{"compound": "Ir monomer at a close-packed step on Pt(100)", "method": "r²SCAN+rVV10", "remark": "the adatom is metastable, as it's lower once it enters or rearranges the surface; functionals disagree on its spin", "energy change for attachment to the step from the lower terrace, relative to the terrace site [eV]": -0.248}
{"compound": "Ag monomer at a close-packed step on Al(100)", "method": "GGA-PBEsol", "energy change for attachment to the step from the lower terrace, relative to the terrace site [eV]": -0.199}
{"compound": "a single Pt adatom at a B step (with a triangular microfacet) of Ir(111)", "method": "RPBE", "energy change for attachment to the step from the lower terrace, relative to the terrace site [eV]": -0.716}
{"compound": "a single Zn adatom at an A step (with a square microfacet) of Cu(111)", "method": "r²SCAN+rVV10", "energy change for attachment to the step from the lower terrace, relative to the terrace site [eV]": -0.562}
{"compound": "single Ag atom adsorbed at an A-type, square-microfaceted step of Zn(0001)", "method": "GGA-PBEsol", "energy change for attachment to the step from the lower terrace, relative to the terrace site [eV]": -0.988}
{"compound": "single Sn atom adsorbed at an A-type, square-microfaceted step of Ru(0001)", "method": "r²SCAN+rVV10", "remark": "the slab's magnetism may be an artefact", "energy change for attachment to the step from the lower terrace, relative to the terrace site [eV]": -1.089}